Computed values

PBE+D3(BJ) run on (1 1 0) γ-CuI surface, 6.3-Å-thick slab finished: calculated lowest direct band-gap energy E_dir = 1.276 eV [experiment: bulk CuI (F-43m): band gap 3.0 eV (approximate)]
PET-OMat-S (machine-learned potential) run on orthorhombic ordered PtGe0.5Si0.5 [Pmn21] (remark: without LO-TO splitting) finished: top zone-centre optical mode = 384 cm-1
SevenNet-0 (machine-learned potential) run on Mg2SiGeO6 [Cm], neutral O vacancy (next to 1 Ge and 2 Mg), 30-atom cell, from the pure elements finished: formation energy E_f = 3.96 eV
LDA run on (11-20) trigonal GaAlNAs surface [P3m1], 7.0-Å-thick slab finished: E_vac − E_VBM = 5.01 eV
PBEsol run on (11-20) trigonal Cd2ZnSeTe2 surface [P3m1], 4.4-Å-thick slab finished: E_vac − E_VBM = 5.50 eV
LDA run on (11-20) rhombohedral ordered AlP0.5As0.5 surface [R3m], 7.9-Å-thick slab (remark: doubtful: it includes the strain energy of another functional's geometry) finished: surface energy σ = 0.96 J/m^2
PET-OMAD-S (machine-learned potential) run on tetragonal ordered Sn0.25Si0.25Ge0.5 [P-4m2] finished: ΘD (elastic) = 276.0 K
PET-OMat-S (machine-learned potential) run on orthorhombic Ta5NbC2N4 [Imm2] finished: Hill shear modulus = 170.4 GPa, Hill Young's modulus EH = 428.2 GPa, highest Gamma-point phonon wavenumber of the calculated cell = 733.1 cm-1, energy of mixing ΔE_mix (reference states: Ta3CN2 and Nb3CN2, both in space group Amm2) = -10.43 meV per atom, Poisson's ratio (Voigt–Reuss–Hill average) = 0.256, longitudinal sound velocity vl (polycrystalline) = 6.402 km s⁻¹